crystal & theory & remark & result & lab value \\
\hline
HfN contact on Ge(100) & r2SCAN meta-GGA & - & interface energy 1.46 J/m² & - \\
rutile-structured SiO2(110) with a Ni(001) overlayer & r2SCAN+rVV10 with HSE06 band edges & - & electron barrier 3.80 eV & Ni on SiO2 (amorphous): Schottky barrier for electrons = 3.65 eV (film, metal Fermi level to SiO2 conduction band edge, MOS structure) \\
interface between a-Al0.9Zr0.1O0.94N0.4 and 4H-SiC & r2SCAN with hybrid band edges & a learned potential made the glass & hole barrier 1.59 eV & - \\
fcc Pt(111) grown on tetragonal ZnF2(101) & r2SCAN+rVV10 & - & shortest distance across 2.25 Å; interface dipole -0.343 eV & - \\
hexagonal WC(10-10) grown on cubic LaSn3(110) & r2SCAN+rVV10 & - & work of separation 2.21 J/m²; shortest distance across 2.26 Å; contact potential 2.19 eV & - \\
bcc Na(110) grown on cubic Ge(110), fit 2 & r2SCAN+rVV10 & this method failed a lab check: work of separation & work of separation 1.59 J/m² & - \\
rock-salt MgO(100) grown on tetragonal CsAgO(110) & r2SCAN+rVV10 & - & work of separation 0.391 J/m²; shortest distance across 2.28 Å; interface dipole 1.81 eV & - \\
amorphous Al2Zn2O5 on GaN & r2SCAN with hybrid band edges & a learned potential made the glass; this method failed a lab check: barrier for electrons & electron barrier 0.974 eV & - \\